AgAuV$_2$S$_4$ in P$\bar{3}$m1
functional: r2SCAN meta-GGA
electrons per atom (filled shells, Ag 4d): 9.8
band centre from the valence band top (filled shells, Ag 4d): -4.75 eV
electrons per atom (filled shells, Au 5d): 9.6
band centre from the valence band top (filled shells, Au 5d): -3.97 eV
electrons per atom (filled shells, V 3d): 3.9
band centre from the valence band top (filled shells, V 3d): -2.36 eV

V$_4$InGaC$_2$ in P$\bar{6}$m2
functional: r2SCAN meta-GGA
formation energy: -0.51 eV/atom

Fr$_2$Te$_2$Se$_3$ in C2/m
functional: HSE06 hybrid DFT
calculated band gap with spin-orbit coupling: 0.00 eV

Zn$_2$Al$_3$CrO$_8$ in R$\bar{3}$m
functional: r2SCAN+U
gap slope with pressure: 10.7 meV/GPa
calculated gap slope with log volume: -2.23 eV
calculated least direct gap slope with log volume: -2.23 eV
log moment slope with log volume: 0.13
hydrostatic bulk modulus: 209 GPa

CaMgAg$_2$Ga$_2$ in P$\bar{3}$m1
functional: r2SCAN meta-GGA
width of hyperbolic range: 0.00 eV
mean interband ε2 from 800 to 2500 nm: 29

SrCu$_2$Ga$_5$ in Immm
functional: r2SCAN meta-GGA
formation energy: -0.30 eV/atom

BaCaMnTe$_3$ in Cmcm
functional: r2SCAN+rVV10
mean Bader charge (Ba): 1.43 e
mean Bader charge (Ca): 1.46 e
mean Bader charge (Mn): 0.87 e
mean Bader charge (Te): -1.26 e

Ni$_{15}$Al$_4$Sb in P4/mmm
functional: r2SCAN meta-GGA
elastic constant (C11): 286 GPa
elastic constant (C12): 155 GPa
elastic constant (C13): 159 GPa
elastic constant (C33): 275 GPa
elastic constant (C44): 137 GPa
elastic constant (C66): 139 GPa